Computed values

1. orthorhombic Cl1 I1 O4 Ta2 [Amm2, No. 38]: r2SCAN meta-GGA enthalpy of formation -2.5 eV/atom